First-principles data

Task: estimate the PBE result for AgInSb2 (C2/m, #12).
Answer: mean distance from the Sb site to its 12 nearest neighbours 3.357 Å